Calculated properties

| crystal | space group | functional | V/N [Å³/atom] |
|---|---|---|---|
| La2MgIr3P4 | P-4m2, tetragonal | r2SCAN meta-GGA | 18 |